[PBE] YSc2InN4 [Cm]: hole effective mass (harmonic mean over directions) = 0.421 m_e